We ran DFT-PBE on rhombohedral AuRb3O2 in R-3c and found that its lattice parameter a is 8.343 Å and its cell parameter along the c axis is 15.71 Å.

When a sheet of In4TeSeS2 in Cm (3 layers) is calculated with PBE+D3(BJ), the cleavage energy is 0.3 J m-2.